formula & case & method & remark & mean cation Bader charge in cation layer 1 (counted from the face with the higher vacuum level) [e] & mean cation Bader charge in cation layer 2 (counted from the face with the higher vacuum level) [e] \\
\hline
a free-standing (-111) film of 2 cation layers cut from monoclinic (P21/c) Hf0.5Zr0.5O2 & Hf and Zr in alternate planes, bare & r²SCAN+rVV10 & not checked against measurements & 2.63 & 2.64 \\